Computed values

Within r²SCAN, LaPd4AuSi in P4/mmm is found to have a volume of 18 Å³ per atom.
CsTb3Ni2Cu6Si6As2 in #115 was studied in r²SCAN, where its volume equals 17 Å³ per atom.